Calculated properties

When SiHI₂ adsorbed on Si-terminated IrSi(011) (axes b < a < c) precovered with 19.1 Ir per nm² (1.57 nm² cell) is calculated with rev-vdW-DF2 (remark: the surface itself rearranges; an adsorbed state may be short-lived), the shortest I-Ir distance (adsorbate I, surface Ir) is 2.66 angstrom, the shortest Si-Ir distance (adsorbate Si, surface Ir) is 2.25 angstrom, the longest intra-adsorbate I-Si bond length is 2.67 angstrom and the intra-adsorbate Si–H bond length is 1.50 angstrom.
When a single interstitial Ag atom in a-Ga₂O₃ (charge +2, Fermi level at mid-gap, mean over cells' lowest sites) is calculated with DD-PBE0 on r²SCAN geometries (remark: not checked against measurements; a learned potential made the glass), the solution energy relative to a free Ag atom is -1.71 eV.
When the first transition state in the aqueous cleavage of the Si-N bond of Si(NH2)F2-NHSiH3 (a cluster model of silicon nitride) by HF with HCl (3 further explicit waters, etchant at 1 mol/L, its parts already together, associative path; at this point: Si-F forms) is calculated with ωB97M-V/SMD//B3LYP-D4, the Si-N Wiberg bond order (bond to the leaving group) is 0.89, the IAO net charge q(Si) of the central atom is 2.02 e and the charge of the departing N atom in the intrinsic atomic orbital basis is -1.21 e.
We ran LAK on r²SCAN geometries on an In atom (neighbours O at 2.08, 2.13, 2.13, 2.14 and 2.26 Å; nearest metal Zn at 3.15 Å; 5.05 Å from the defect) at an O vacancy holding one H (charge 0; as H on metal; the missing O was bonded to 2 In and 1 Zn; nearest metals In at 1.9 Å, Zn at 2.0 Å, In at 2.5 Å, Ga at 3.3 Å and In at 3.5 Å) in amorphous oxide with a metal composition of In:Ga:Zn = 3:1:1 (remark: not checked against measurements; a learned potential made the glass; it may ionize in a larger cell; the isotropic part lacks core polarization; this form is never the stable one in HSE06) and found that its isotropic part of the ¹¹⁵In hyperfine tensor is 82.0 MHz, its principal value of A(¹¹⁵In) with the smallest magnitude is 80.0 MHz, its principal hyperfine parameter A_ii of ¹¹⁵In (second largest in magnitude) is 81.0 MHz and its largest-magnitude principal value of the ¹¹⁵In hyperfine tensor is 84.0 MHz.
When the reaction Ir(MeCp)(chd)* → Ir(cyclo[CH2CHCHCHCHCH])(MeCp)* + H* on Ir(211) precovered with 5.5 H per nm² (1.82 nm² cell, chd: 1,3-cyclohexadiene) is calculated with rev-vdW-DF2 (remark: this method missed its lab check on clean surfaces' barriers), the transition-state energy relative to the gas-phase reactant is -3.07 eV.
We ran r²SCAN+rVV10 on a 3-atom Bi cluster on bare Ge(100), with buckled dimers (p(2×2)) (lowest form found, unreacted with the surface) (remark: this method missed its lab check; may include a change of the surface itself) and found that its −E_form per atom of the adsorbed cluster, relative to isolated adatoms (positive = stable) is 0.43 eV, its detachment energy of one atom to an isolated adatom is -0.01 eV and its average binding energy per atom of the supported cluster, free-atom reference (positive = bound) is 2.78 eV.
When an In atom (bonded to 6 O; 3.94 Å from the defect) at an O vacancy holding one H (charge -1; as H on metal; the missing O was bonded to 1 Ga and 3 Zn; nearest metals Ga at 1.8 Å, Zn at 1.9 Å, Zn at 2.5 Å, Zn at 2.9 Å and Zn at 3.3 Å) in amorphous oxide with a metal composition of In:Ga:Zn = 2:1:3 is calculated with LAK on r²SCAN geometries (remark: such values missed their lab check, which had only other elements; a learned potential made the glass; it may ionize in a larger cell; metals trap two of the electrons, and in HSE06 such forms are almost never as stable as charge +1), the quadrupole coupling constant C_Q of ¹¹⁵In is -350 MHz.
When the indium-sulfur pair (In_{Ga}–S_{O}) in monoclinic Ga₂O₃ (charge +1, spin 1/2, on the O site with 3 Ga at a mean 1.91 Å and the Ga site with 6 O at a mean 2.00 Å, about C1 symmetry, nucleus: Ga with 4 O at 1.81 to 1.89 Å, 2.88 Å from the atom with the most spin) is calculated with PBEsol on HSE06 geometries (remark: this charge is never the stable one; the isotropic part lacks core polarization), the isotropic hyperfine parameter a(⁶⁹Ga) is -35.4 MHz and the Ga-69 dipolar hyperfine constant A_dip (A∥ = A_iso + 2A_dip) is -0.83 MHz.
We ran PW6B95-D3(BJ)//ωB97X-D3(BJ) on the product complex of the gas-phase protolysis Ir(cod)Cp + HI → Ir(cod)I + CpH (singlet; cod: 1,5-cyclooctadiene) (remark: not checked against measurements) and found that its enthalpy relative to the separated reactants at 298 K is -47.4 kJ/mol.
We ran PBEsol on HSE06 geometries on magnesium on the silicon site in 3C-SiC in F4̄3m (3C polytype, charge +1, spin 3/2, about Td symmetry, nucleus: Si with 4 C at 1.88 Å, 4.61 Å from the atom with the most spin, mean of 12 alike) (remark: the isotropic part lacks core polarization) and found that its ²⁹Si isotropic hf coupling (A_xx + A_yy + A_zz)/3 is 0.08 MHz and its silicon-29 dipolar hyperfine coupling constant (A∥ − A_iso)/2 is -0.42 MHz.
We ran DFT (PBEsol) on the band of the bend of OH bonded to Si (mixed with the motion of the slab's own bonds; Si-O stretch of OH bonded to Si; the lower in wavenumber of 2 such; 2 modes per cell) at the reacting site before the step O-HfCl3* + N2H4 → O-HfCl2(NHNH2)* + HCl (earlier: HfCl4 binds at O-H and loses Cl as HCl) on α-cristobalite SiO₂(101) surface with 4.9 single silanol groups per nm² (1.6 nm² cell) (remark: not checked against measurements; less sure, as it couples to atoms that were held) and found that its surface-normal component of the infrared intensity per cell is 110 km/mol.
When an O vacancy with added 2 H near the interface of amorphous Al2O3 on β-Ga2O3(-201) (3.3 Å into the β-Ga2O3 from interface 1) is calculated with TASK (remark: one site in one model; includes a wider rearrangement of the stack; its depth differs with its charge; the same calculation in HSE06 missed its lab check), the thermodynamic transition level ε(+2/0) relative to the β-Ga₂O₃ VBM is 3.40 eV.